Simulation summary

Task: estimate the RPBE on r²SCAN geometries result for a recoiling N atom in AlN (P63mc) (wurtzite structure, bonded to 4 Al, 192-atom cell at 0 K, kicked along [-0.37 1 -0.63 0.32], 20° from pointing at a bonded neighbour, on a line that passes 0.7 Å from the Al atom 1.8 Å ahead, one trajectory after a recoil of 39.1 eV) (remark: not checked against measurements).
Answer: trajectory's peak potential energy above that of the defect-free crystal 28.87 eV

Task: estimate the PBEsol on r²SCAN geometries result for the Si PKA in Si (Fd-3m, #227) (PKA bonded to 4 Si, 144-atom supercell, T = 0 K, recoil about 3° off [311] and 32° from the direction to a bonded neighbor, impact parameter 1.2 Å with the Si atom 2.0 Å ahead, single trajectory at a PKA energy of 11.9 eV) (remark: not checked against measurements).
Answer: trajectory's peak potential energy above that of the defect-free crystal 8.86 eV

Task: estimate the PBEsol on r²SCAN geometries result for the Si PKA in Si$_3$N$_4$ (β-Si$_3$N$_4$ crystal structure, CN = 4 (N), 182-atom box at 0 K, knocked ca. 3° off [10-10], 51° from a direct hit on a bonded neighbour, Si atom 2.8 Å downrange at a lateral offset of 1.1 Å, single run with E$_{PKA}$ = 35.7 eV) (remark: not checked against measurements).
Answer: trajectory's peak potential energy above that of the defect-free crystal 26.50 eV